Computed values

TiN(001)/monoclinic HfO₂(010)/TiN(001) capacitor, Ti atom (bonded to 6 N at 2.07 to 2.17 Å; bonded to the added N; in the electrode's outer plane) at interstitial N (2.1 Å into the monoclinic HfO2(010) from the electrode's outer plane) in a stack by r2SCAN ΔSCF (remark: atoms' shifts narrowly missed their lab check; one small model of the interface; the stack has a lower, rebuilt form; includes a wider rearrangement of the stack; atoms move off their sites) -> Ti 2p binding energy shift with respect to the same atom without the defect 0.29 eV